DFT results

[DFT-HSE06] V4WCr3N4 in Amm2: calculated electronic band gap = 0.00 eV